DFT (r2SCAN) run on FeGa2Ir4Zn (space group P4/mmm, tetragonal) finished: minimum Fe–Ir interatomic distance = 2.60 Å, minimum Ir–Ga interatomic distance = 2.60 Å, minimum Ir–Zn interatomic distance = 2.61 Å
DFT (r2SCAN) run on AlCe2Ru2 (space group Cmce, orthorhombic) finished: cerium site moment = 0.17 μB, ruthenium site moment = -0.03 μB